formula & symmetry & case & theory & density of states within about 0.4 eV of the Fermi level [states/eV per atom] \\
\hline
Zr3TiAs4 & P3m1 & neutral Ti vacancy, 32-atom cell & SG4 & 0.419 \\
Zn$_8$Ni$_4$Y & No. 12 & - & r2SCAN & 0.494 \\
B1 TaC & - & Ta-site Pd, 1 in 16 & HSE06 & 0.298 \\
beta-AlNi & - & - & BEEF-vdW & 0.457 \\
GaAl$_2$Hf & No. 22 & - & PBEsol & 0.330 \\
Pt5SSe8Te & P3m1 & neutral Se-on-Pt antisite (site 1 of 5), 45-atom cell & optB88-vdW & 0.260 \\
MgVRuCo & F-43m & - & BLYP & 0.577 \\
Mo$_3$W$_3$Ta$_2$ & No. 25 & Mo-site Nb (next to 4 Mo, 2 Ta and 2 W), 1 in 12 & PBEsol & 0.477 \\